Calculations on C8H18Cu3N12O6S2 (P-1) with r²SCAN+rVV10 yield an elastic constant (C11) of 27.2 GPa, an elastic constant (C12) of 7.1 GPa, an elastic constant (C13) of 10.3 GPa, an elastic constant (C22) of 34.2 GPa, an elastic constant (C23) of 5.4 GPa and an elastic constant (C33) of 28.6 GPa.
Calculations on C9H14Cl6N2O4 (P21) with r²SCAN yield a r2SCAN gap without the coupling of 4.33 eV.
Calculations on Sr2CuAgSb2 (P-6m2) with r²SCAN+rVV10 yield an energy above hull of 21 meV/atom, a cohesive energy of 3.63 eV/atom, a density of 6.06 g/cm³ and a formation energy with spin-orbit coupling of -0.829 eV/atom.
Calculations on In4Au2Nd (Pnma) with r²SCAN yield an absorption of a small sphere in water (400 to 700 nm) of 10 μm²/μm³ and an absorption of a small sphere in water (700 to 1350 nm) of 3.7 μm²/μm³.